Calculations on CdI2-type CoI2 with HSE06+D3 (remark: D3 may have made this false) yield a m_spin(Co) of 2.62 μB.